[r²SCAN] NaCP (space group #8), at 0.5 GPa (remark: doubtful): directionally averaged hole effective mass (harmonic mean) = 1.664 mₑ
[HSE06] Fr2KInCl6 (space group #225): E_onset (α = 10 μm⁻¹) = 5.960 eV, power reflection coefficient at 589 nm = 6.165 %, index of refraction at 589 nm = 1.661, optical extinction coefficient at a wavelength of 589 nm = 0.000, index of refraction at 193 nm = 1.698, optical extinction coefficient at a wavelength of 193 nm = 0.215
[PBEsol] Cr4Zn2CAs (space group #164): average volume per atom = 11.9 Å³/atom
[PBEsol] Cs2Ag2NiPdSe4 (space group #25): formation energy per atom = -0.31 eV/atom